Computed values

[HSE06] rutile germanium dioxide in P42/mnm, complex of a Ga-on-Ge substitution and an Al-on-Ge substitution, charge 0, spin 1, about Cs symmetry, nucleus: O with 2 Ge at 1.86 to 1.88 Å and 1 Al at 1.87 Å, 2.62 Å from the atom with the most spin, mean of 2 alike: principal ¹⁷O hyperfine value (smallest in size) = 0.63 MHz, principal ¹⁷O hyperfine value (middle in size) = 0.70 MHz, principal ¹⁷O hyperfine value (largest in size) = -7.40 MHz, core-polarization part of the isotropic ¹⁷O hyperfine coupling = 2.12 MHz
[r2SCAN+rVV10] clean Si0.5Ge0.5(100)-p(2×2) with asymmetric dimers after uptake of 8.2 H/nm², removal of one surface atom as GeH4(g), 1.23 nm² cell (remark: not checked against measurements; a rebuilt layer, which a real surface needn't reach; an upper bound; one random arrangement of the alloy): removal energy (at the easiest site found, with any ligands taken from the surface) = 4.41 eV
[RPBE//rev-vdW-DF2] elementary step *SiCl3CH3 → *SiCl2CH3 + *Cl on the Ni/Si-terminated (010) facet of NiSi in the cell setting with b < a < c (remark: not checked against measurements): reaction energy (each species adsorbed separately) = -0.68 eV
[r2SCAN] amorphous In-Ga oxide (In:Ga = 3:1), In atom (neighbours O at 2.06, 2.09, 2.18, 2.24 and 2.28 Å; nearest metal Ga at 3.03 Å; 2.2 Å from the defect) at an O vacancy with one H 3.9 Å away (charge 0; as H on metal; the missing O was bonded to 1 In and 2 Ga; the metals nearest to the vacant site are Ga at 1.4 Å, In at 2.2 Å, In at 2.5 Å, In at 2.6 Å and In at 3.6 Å) (remark: not checked against measurements; a learned potential made the glass; this method's Ga and In couplings were 30 to 70% too small in two measured radicals; the isotropic part lacks core polarization; this form is never the stable one in HSE06): isotropic ¹¹⁵In hyperfine coupling = 456 MHz, principal ¹¹⁵In hyperfine value (smallest in size) = 431 MHz, principal ¹¹⁵In hyperfine value (middle in size) = 432 MHz, principal ¹¹⁵In hyperfine value (largest in size) = 505 MHz
[BEEF-vdW on rev-vdW-DF2 geometries] pristine Co(0001), ordered monolayer of the sulfonic acid C10H5F17O3S (R-SO3H → RSO3* + ½ H2, R = 1H,1H,2H,2H-perfluorodecyl) (remark: not checked against measurements; a small difference, which magnifies errors): reaction energy per added molecule (on going from 2.72 to 3.17 per nm², negative if favourable) = -1.3 eV, reaction energy per added molecule (on going from 3.17 to 3.81 per nm², negative if favourable) = -1.7 eV
[r2SCAN-D4/SMD//B3LYP-D4] breaking of the Si-Ge bond in a cluster model of SiGe, Si(GeH3)(OH)F-GeH3, on reaction with HF2⁻ in the aqueous phase, 3 further explicit waters, etchant at 1 mol/L, associative path (remark: this method missed its lab check; the change with temperature is unreliable; the vibrations don't confirm a saddle; ωB97M-V's barriers for Ge and SiGe are far above those from measured etch rates): log10 of the Eyring rate per bond in s⁻¹ (80 °C, 1 mol/L of etchant) = 6.4
[PBEsol] 4H-SiC(0001) slab with one OH adsorbed on every first-layer Si atom, band of the Si-O stretch of OH bonded to Mo and Si (2 modes per cell) at the reacting site after the step O-H* + MoO2Cl2 → O-MoO2Cl* + HCl, 1.0 nm² cell (remark: an idealized termination; the product may have lower forms): mean length of the stretching bonds = 1.688 Å
[r2SCAN] N-doped Pca2₁ ZrO2 with N substituting on 3.12% of the anion sublattice and compensating O vacancies on 1.56% of O sites, (111) film at +2% biaxial strain, Zr32O61N2 cell, lowest unconstrained path found for polarization reversal in 32 formula units (remark: not checked against measurements; its saddle is one of uniform reversal): switching barrier = 17.6 meV per formula unit
[rev-vdW-DF2] Ru(Me-amd)2(CO)2 adsorbed on Ru(10-15) precovered with 5.9 Al per nm², 1.69 nm² cell, Me-amd: N,N'-dimethylacetamidinate: shortest bond from adsorbate Ru to surface Al = 2.69 Å, shortest bond from adsorbate Ru to surface Ru = 2.83 Å, shortest bond from adsorbate N to surface Al = 1.95 Å, shortest bond from adsorbate N to surface Ru = 2.31 Å, shortest bond from adsorbate C to surface Ru = 2.00 Å, shortest bond from adsorbate O to surface Al = 1.97 Å
[a mean-field microkinetic model on RPBE//rev-vdW-DF2 (worse than guessing on published processes)] thermal ALD of Mo2N on Mo/N-terminated β-Mo2N(001) from Mo(N(CH3)2)4, then N2H4, doses: 10 Pa for 2 s then 100 Pa for 10 s, with 5 s purges (remark: this model missed its lab check; the model lacks some of a nitride's states, so a lack of growth may be false; the model has no sink for the precursor's carbon, so any that stays limits growth; saturation is unsure, as dense layers rebuild the surface; no growth of Mo2N; that may be false, as this functional puts deposition too far uphill): net Mo growth per cycle (400 °C) = 0.00 atoms/nm², net N growth per cycle (400 °C) = 0.00 atoms/nm²
[r2SCAN+rVV10] lone W atom on a free-standing 1H-MoS2 sheet, one layer thick, with Nb substituting for one Mo (remark: this method missed its lab check; the path crosses beside the opening): energy relative to an adatom on the pristine sheet (at the transition state for passing through) = 0.40 eV
[rev-vdW-DF2] AlN(10-10) slab with a single H adsorbed on every top-layer N and a single NH2 on every top-layer Al, band of the Al-N stretch of NH bonded to Al and Mo (mixed with the Mo-N stretch of NH bonded to Al and Mo; one mode per cell) at the reacting site after the step N-H* + MoO2Cl2 → N-MoO2Cl* + HCl, 0.9 nm² cell (remark: the product may have lower forms): harmonic wavenumber = 791 cm-1
[LAK on r2SCAN geometries] Fd-3m Si_(1−x)Be_x with x = 0.781% (3.9×10²⁰ substitutional Be atoms per cm³), periodic array of neutral dopants, at the undoped r2SCAN lattice, no spin-orbit coupling (remark: not checked against measurements): number of free holes per dopant = 2
[rev-vdW-DF2] reaction Ir(C2H4)2(acac)* → Ir(C2H4)2* + acac* on Ir(111) precovered with 2.5 acac per nm², 1.61 nm² cell, acac: acetylacetonate (remark: this method missed its lab check on clean surfaces' barriers; the barrier may be far too high, as the path may not begin at the reactant's lowest pose): activation barrier from the adsorbed reactant = 1.45 eV, energy of the transition state relative to the gas-phase reactant = 0.55 eV
[r2SCAN+rVV10] fluorinated monoclinic HfO2(001), with 7.6 bridging F per nm², C atom (in C2H5O; bonded to 3 H and C) of reacted Si(OEt)4 (split into C6H15O3Si (on Hf and O) and C2H5O (on Hf)), coverage 0.95 per nm² (remark: one of several forms of this termination; the surface is metastable, as it has a lower form; other products may be lower): bond length C-H = 1.09 Å, bond length C-C = 1.52 Å, height above the adsorbate-free surface's top heavy atom = 2.8 Å
[RPBE//r2SCAN+rVV10] alpha-PdCl2(110), reaction Pd(DME)* + 2 Cl* → Pd vacancy + PdCl2(DME)(g) (DME = 1,2-dimethoxyethane) at a top Pd atom (originally bonded to 4 Cl), 1.55 nm² cell (remark: not checked against measurements; a state may be metastable): desorption energy of the etch product = 0.11 eV
[r2SCAN] platinum cobalt oxide in R-3m, delafossite structure, in tension along [10-10], other stresses relaxed: strain energy (at 1% tensile strain) = 0.9 meV/atom, strain energy (at 2.5% tensile strain) = 5.7 meV/atom, strain energy (at 5% tensile strain) = 22.3 meV/atom, strain energy (at 7.5% tensile strain) = 49.0 meV/atom, strain energy (at 10% tensile strain) = 84.9 meV/atom, strain energy (at 12.5% tensile strain) = 128.6 meV/atom
[r2SCAN] c-silicon, complex of substitutional Pt and substitutional As, net spin 0 μB at charge +1 and 1 μB at charge 0 (remark: from an extrapolated curve; such barriers missed their lab check, and real ones can be far lower): classical capture barrier from the configuration-coordinate curves (electron capture at charge +1) = 0.57 eV, classical capture barrier from the configuration-coordinate curves (hole capture at charge 0) = 0.22 eV
[ωB97M-V/SMD//B3LYP-D4] third transition state in the aqueous cleavage of the Zn-O bond of Zn(OH)(H2O)2-OZn(OH)(H2O)2 (a cluster model of an oxide of In, Ga, Zn or Sn, such as IGZO or ITO) by two HF, 3 further explicit waters, etchant at 1 mol/L, its parts already together, a path on which the metal first binds the new group; at this point: H transfer: Zn-O Wiberg bond order (bond to the leaving group) = 0.13, intrinsic atomic orbital charge on the central Zn = 1.57 e, intrinsic atomic orbital charge on the leaving O = -0.94 e
[r2SCAN+rVV10] bare monoclinic-phase ZrO2 (-111) substrate, surface Zr atom (bonded to 6 O, and to Cl of the adsorbate; 1.3 Å below the adsorbate-free surface's top heavy atom; one of 3 alike) beside reacted SiMe2Cl2 (split into C2H6ClSi (on O and Zr) and Cl (on Zr)), coverage 0.75 per nm² (remark: other products may be lower): shortest bond length Zr-O = 2.06 Å, longest bond length Zr-O = 2.21 Å, bond length Zr-Cl (to the adsorbate) = 2.64 Å
[LDA] 6-layer stack of BN in Ab Bc Ab Bc Ca Ab stacking, sites lettered from the bottom, anions in capitals (remark: not checked against measurements): lattice constant (fixed at the lone layer's) = 2.489 Å, electrostatic potential step (vacuum above minus below) = 446.4 mV, out-of-plane 2D polarization (positive upward) = 3.953 pC/m
[optB86b-vdW on r2SCAN geometries] nickel disilicide in Fm-3m, vacancy-mediated migration of Pd, on Si's site, paired with a vacancy of Si (remark: not checked against measurements; a lower, disordered structure isn't counted; may not be converged with the cell's size): solute-vacancy binding energy (positive if they attract) = -0.32 eV
[rev-vdW-DF2] Cl/CoSi(100) (Co/Si termination, H precoverage 15.4 nm⁻²), 1.17 nm² cell (remark: this method missed its lab check on clean surfaces): adsorption energy (negative if bound) = -2.94 eV, change in adsorption energy from the clean surface (positive if weaker) = 0.51 eV
[ωB97M-V//r2SCAN+rVV10] (111) surface of CdF2, reaction Cd* + 2 F* + H2(g) → Cd vacancy + CdHF(g) + HF(g) at a top Cd atom (originally bonded to 7 F), 1.50 nm² cell (remark: r2SCAN+rVV10 missed its lab check on which materials etch): overall reaction energy per atom removed = 4.61 eV
[ωB97M-V//r2SCAN+rVV10] diamond(001)-2×1, otherwise covered with H, reaction H(g) + Cl* → HCl(g) (abstraction by a radical) at a surface C atom, a neighbouring C bears H, 1.01 nm² cell (remark: not checked against measurements): adsorption energy before reaction (negative if bound) = 0.04 eV, reaction energy (from the separated reactants to the separated products) = -0.48 eV, reaction energy (from the separated reactants to the adsorbed products, before desorption) = -0.67 eV, desorption energy of the gaseous product = 0.19 eV
[r2SCAN+rVV10] pristine Al(111), C atom (in C6H14N; bonded to H, N and 2 C; one of 2 alike) of the adsorbed product of the step SiH3(NiPr2) → SiH3* + NiPr2*, coverage 0.91 per nm² (remark: the product may have lower forms): bond length C-H = 1.09 Å, bond length C-N = 1.47 Å, bond length C-C = 1.53 Å, height above the adsorbate-free surface's top heavy atom = 3.6 Å
[r2SCAN] model 2 of an O vacancy with added 2 H near the a-HfO2/a-SiO2 interface, 0.3 Å into the amorphous HfO2 from interface 1 (remark: one site in one model; not checked against measurements): binding energy (positive if bound) relative to 2 free H atoms (charge +1 before and after) = 4.46 eV, binding energy (positive if bound) relative to 2 free H atoms (charge 0 before and after) = 5.44 eV, binding energy (positive if bound) relative to 2 free H atoms (Fermi level at the CBM of amorphous HfO2) = 5.44 eV
[r2SCAN+rVV10] clean TiN(100), C atom (in C4H12HfN2; bonded to 3 H and N; C-N 1.46 Å; one of 3 alike) of the adsorbed product of the step Hf(NMe2)3* → Hf(NMe2)2* + NMe2* (earlier: Hf(NMe2)4 dissociates at its bond to NMe2), coverage 0.86 per nm² (remark: the program warned about the relaxation's electronic state; the product may have lower forms): shortest bond length C-H = 1.09 Å, longest bond length C-H = 1.11 Å, height above the adsorbate-free surface's top heavy atom = 2.8 Å
[r2SCAN+rVV10] OH adsorbed on fluorinated α-Al2O3(1-102), with 8.2 terminal F and 8.2 bridging F per nm², coverage 0.82 per nm², intact (remark: the gap nearly closes, so it's sensitive to the cell and method; the surface is metastable, as it has a lower form; a bond of the surface opens): net Bader charge on the adsorbate = -0.82 e, vacuum level shift on adsorption = -1.99 eV, magnitude of the adsorbate's Hirshfeld spin moment = 0.00 μB
[DD-r2SCAN] low quartz (silica), complex of a Mg-on-Si substitution and a Mg-on-Si substitution, in its lowest form at each charge (remark: depends on the cell's size; not checked against measurements): relaxation volume (charge -1, Fermi level at the valence band top) = 28.9 Å³, relaxation volume (charge -1, Fermi level at the conduction band bottom) = 8.2 Å³
[ωB97X-D3(BJ)] transition state of the gas-phase protolysis Rh(EtCp)(cod) + HI → Rh(cod)I + EtCpH, singlet path; EtCpH: 1-ethylcyclopentadiene, cod: 1,5-cyclooctadiene: magnitude of the imaginary frequency = 1064 cm-1, total Hirshfeld charge on the first reactant's atoms = 0.39 e
[HSE06] C-site vacancy in the interface region of Al2O3 on a 4H-SiC(0001) substrate, 1.4 Å into the 4H-SiC from interface 1, the Si face, (0001), of 4H-SiC against Al2O3, at a site bonded to 4 Si, Fermi level at the VBM of 4H-SiC, against graphite (remark: one site in one model; not checked against measurements): formation energy (charge 0) = 4.45 eV, formation energy (charge -1) = 7.58 eV, formation energy (charge -2) = 10.30 eV